Simulation summary

At the DEVSIM and ngspice, from AMSET on HSE06's bands level, Pb2Se11 (P21) shows a ring oscillator stage delay of 5.5 ps and a single-stage energy per cycle E_cycle in the ring oscillator of 2.57 fJ.